First-principles data

Al2O3 (R3m) / GGA-PBEsol / electron effective mass: 0.36 m_e
ScPS4 (I-4) / optB88-vdW / electron effective mass: 2.39 m_e
ScAlTe3 (P3m1) / PBE+D3(BJ) (remark: doubtful: the gap is so narrow that the bands may be inverted) / electron effective mass: 0.52 m_e
Na2SiO3 (Cmc2_1), under biaxial strain of +1% in the (010) plane / r2SCAN+D4 / electron effective mass: 0.47 m_e